Computed values

formula & symmetry & case & method & mean Sn–neighbor distance (4 nearest neighbors) [angstrom] & mean Bi–neighbor distance (4 nearest neighbors) [angstrom] \\
\hline
PdAuSn$_{4}$Bi$_{4}$ & #5 & periodic 1/1 multilayer & DFT (r2SCAN) & 2.957 & 3.161 \\